DFT results

| formula | symmetry | system | functional | remark | theoretical band gap [eV] | experiment |
|---|---|---|---|---|---|---|
| Sc4Rh3Cu | P4/mmm | (110) surface, 9.0 Å film | HSE06 | - | 0.0 | - |
| S₂Sc₂Se | Immm | - | HSE12s | - | 2.2 | - |
| NiCu2Al2 | - | (0001) film, about 10 Å thick (on the ordered crystal's own axes), with Mg for the outermost Al | WC | - | 0.0 | - |
| Sc2Se3 | Fddd | (001) surface, 5.7 Å film | HSE06 | - | 2.2 | bulk Sc2Se3 (Fddd): band gap 2.13 eV |
| CaLa₂Pd₂ | P4/mbm | - | HSE06 | - | 0.0 | - |
| PbO2 | Pnma | - | LDA | - | 0.0 | PbO2 (β, P42/mnm): optical gap 1.7 eV |
| (1 1 0) Mo₂RhTi₂ surface | I4/mmm | 6.6 Å thick film | HSE06 | - | 0.0 | - |
| Hf₄MgN₅ | - | film, in (001) orientation,, parent-cubic {100} orientation, thickness of about 9 Å, with replacement of the outermost magnesium by calcium | HSE06 | - | 0.0 | - |
| GeHfNi₂SiTi | Cm | - | PBEsol | - | 0.7 | - |
| (0 0 1) Br₃HgRb surface | C2/m | 5.1 Å thick film | HSE06 | - | 4.1 | - |
| (1 1 0) FeNi₅ surface | P4/mmm | 5.2 Å thick film | PBEsol | - | 0.0 | - |
| (112̄0) AsIn₅NP₃ surface | R3m | 6.1 Å thick film | WC | - | 0.6 | - |
| (1 0 0) Ag₃PSe₄ surface | Pmn2₁ | 7.8 Å thick film | PBEsol | - | 1.4 | - |
| Mg6Pd5Sn | Immm | (001) surface, 13.3 Å film | PBEsol | - | 0.0 | - |
| (0 0 1) I₅Na₄Tl surface | Immm | 11.5 Å thick film | r²SCAN+rVV10 | - | 3.2 | - |
| Bi₃Cu₄SbSr₄ | Imm2 | - | HSE06 | - | 0.4 | - |
| (1 1 0) AuCu₂Rh surface | P4/mmm | 5.8 Å thick film | rVV10 | - | 0.0 | - |
| (0 1 0) Ga₂In₂La₃ surface | C2/m | 6.2 Å thick film | BEEF-vdW | - | 0.0 | - |
| (1 0 0) AgMo₅ surface | P2/m | 5.3 Å thick film | r²SCAN+SOC | - | 0.0 | - |
| CuFe₂Zr₃ | P4/mmm | - | SCAN+rVV10 | - | 0.0 | - |
| Pb4CdTe5 | C2/m | (100) surface, 3.9 Å film | vdW-DF | doubtful: the gap is so narrow that the bands may be crossed or inverted | 0.1 | - |
| Ba4PtP | C2/c | (001) surface, 12.7 Å film | HSE06 | - | 0.0 | - |
| NbWO4 | I41md | (110) surface, 4.9 Å film | HISS | - | 0.0 | - |
| (112̄0) C₂PSV₄ surface | P6̄m2 | 6.1 Å thick film | HSE06 | - | 0.0 | - |
| NaSSeY | R3m | - | r²SCAN+D3(BJ)-ATM | - | 2.4 | - |
| NbRh | Pmma | (001) surface, 14.4 Å film | HSE06 | - | 0.0 | bulk NbRh (L1_0, P4/mmm): band gap 0 eV (a metal, no gap) |
| HfS₆Ti₂ | C2/m | - | LDA (VWN) | doubtful: the gap is so narrow that the bands may be crossed or inverted | 0.1 | - |
| (1 1 0) Co₅Fe surface | P4/mmm | 10.4 Å thick film | HSE12 | - | 0.0 | - |
| AlGa₃InP₅ | Imm2 | - | r2SCAN | - | 1.7 | - |
| Al₃NbPd₂ | P4/mmm | - | HSE06 | - | 0.0 | - |
| (112̄0) Co₂NiRu surface | P6̄m2 | 7.7 Å thick film | HSE06 | - | 0.0 | - |
| Ti4AgGa3 | P4/mmm | - | r2SCAN | - | 0.0 | - |